Simulation summary

Calculations on an In atom (bonded to 6 O; 3.91 Å from the defect) at interstitial H (charge +1; as a hydroxyl; nearest metals Zn at 2.5 Å, In at 2.7 Å, In at 2.8 Å, In at 2.8 Å and In at 3.4 Å) in amorphous In-Ga-Zn oxide (In:Ga:Zn = 10:1:1) with r2SCAN (remark: such values missed their lab check, which had only other elements; a learned potential made the glass) yield a C_Q(¹¹⁵In) of -170 MHz and an electric-field-gradient (EFG) asymmetry η of 0.21.
Calculations on an In atom (bonded to 6 O; 3.84 Å from the defect) at an O vacancy with one H 2.2 Å away (charge -1; as H on metal; the missing O was bonded to 2 In and 1 Zn; the metals nearest to the vacant site are Zn at 1.7 Å, In at 1.7 Å, In at 1.9 Å, Zn at 3.1 Å and Zn at 3.5 Å) in In-Zn-O in the amorphous phase (In:Zn at. ratio 1:1) with LAK on r2SCAN geometries (remark: such values missed their lab check, which had only other elements; a learned potential made the glass; it may ionize in a larger cell; metals trap two of the electrons, and in HSE06 such forms are almost never as stable as charge +1) yield a C_Q(¹¹⁵In) of -188 MHz.
With LAK on r2SCAN geometries, we obtain for an In atom (bonded to 5 O; 3.31 Å from the defect) at interstitial H (charge -1; as H on metal; nearest metals Ga at 1.5 Å, Ga at 1.7 Å, Ga at 2.9 Å, In at 3.0 Å and In at 3.3 Å) in In-Ga-O in the amorphous phase (In:Ga at. ratio 1:1) (remark: such values missed their lab check, which had only other elements; a learned potential made the glass; usually not the lowest form at this charge; the sign means little, as η is near 1) a C_Q(¹¹⁵In) of -141 MHz.
Calculations on an In atom (bonded to 5 O at 2.08 to 2.24 Å) in In-Ga-O in the amorphous phase (In:Ga at. ratio 2:1) (melt-quench model no. 3, without defects) with HSE06 on r2SCAN geometries (remark: such values missed their lab check, which had only other elements; a learned potential made the glass) yield a C_Q(¹¹⁵In) of 160 MHz.